Computed values

Task: estimate the MS-B86bl result for a 2D form of ZrSnTe₄ [Cmc2₁] (2 layers).
Answer: electron affinity 3.98 eV

Task: estimate the PBEsol result for TaPbSeS [C2/m].
Answer: cell volume per atom 22.5 A^3/atom

Task: estimate the MS-B86bl result for NbPd2Al3 [P4/mmm].
Answer: near-Fermi-level density of states (DOS, window half-width ≈ 0.4 eV) 0.361 states/eV per atom

Q: What does HSE06 give for the Zn_Ag defect in ordered Ba₀.₅Ca₀.₅AgAs [P3̄m1] (5.56% Zn)?
A: The computed widest band gap in the vicinity of the Fermi level is 0.464 eV and the computed HOMO-LUMO energy gap ΔEHL is 0.000 eV.

Task: estimate the PBEsol result for Ag substituting for Ni in BaNiGa2 [Cmcm] (1 in 8).
Answer: energy of substitution 0.51 eV

Q: What does PBEsol give for the N_O defect (site 1 of 3) in Sr₂CoReO₆ [P2₁/c] (1 in 24) (remark: not the ground state)?
A: The net spin magnetization integrated over the cell is 9 μB and the largest on-site spin moment is 2.361 μB.

Q: What does r2SCAN give for Ga substituting for Al (9-fold site) in PdAl5 [I4/mcm] (1 in 40)?
A: The lattice parameter a is 6.364 Å, the unit-cell edge length c is 9.948 Å, the mean distance between the dopant and its 9 nearest neighbours is 2.785 Å and the volume change per atom is -0.010 %.

Q: What does r2SCAN give for S substituting for Te (site 3 of 4) in Zn2SeTe [P3m1] (1 in 12)?
A: The lattice parameter a is 4.140 Å, the unit-cell edge length c is 27.18 Å, the mean distance between the dopant and its 4 nearest neighbours is 2.359 Å and the volume change per atom is -1.601 %.

Task: estimate the PBEsol result for the (101̄0) surface of Sc₂ZrAl₆ [P6/mmm] (19.9 Å film).
Answer: near-Fermi-level density of states (DOS, window half-width ≈ 0.2 eV) 0.441 states/eV per atom

Q: What does HSE06 give for the (100) surface of Ag₂GeS₂Se [Cmc2₁] (11.8 Å film)?
A: The mean NN distance is 2.323 Å, the film thickness measured between the outermost atomic centers is 9.824 Å and the minimum atomic pair distance r_min is 2.186 Å.

Task: estimate the vdW-DF-cx result for the In_Al defect (site 1 of 3) in Ca₂MgAu₃Al₄ [C222] (1 in 12) (remark: doubtful: it includes the strain energy of another functional's geometry).
Answer: energy of substitution 0.54 eV

Task: estimate the r2SCAN result for the (112̄0) surface of ordered Rb₀.₅K₀.₅ZnP [P3̄m1] (8.1 Å film).
Answer: mean NN distance 2.577 Å, film thickness measured between the outermost atomic centers 7.223 Å and minimum atomic pair distance r_min 2.185 Å